Calculated properties

* (2×2)-O_fcc/Ir(111) at θ_O = 0.25, surface Ir atom (bonded to 9 Ir, and to Ir of the adsorbate; 1.2 Å below the adsorbate-free surface's top heavy atom; one of 3 alike) beside intact adsorbed (1,3-cyclohexadiene)(methylcyclopentadienyl)iridium, surface coverage 0.98 nm⁻²: RPBE ΔSCF on r2SCAN+rVV10 geometries (remark: its lab check passed, but had no case like this; partly dissociated, with a bond stretched by over 18%; a bond of the surface opens) core-level Ir 4f7/2 binding energy (from the Fermi level, calibrated to one measured line) 60.52 eV, core-level Ir 4f7/2 binding-energy shift (relative to the substrate's own line) -0.29 eV